Calculated properties

SiF3(OH)3²⁻ ion in water solution, octahedral, singlet / B3LYP-D4/C-PCM with no outer waters / min. bond length (Si-F) 1.741 Å / d_max(Si–F) 1.762 Å / shortest Si–OH bond length 1.767 Å / longest Si–O(hydroxo) distance 1.782 Å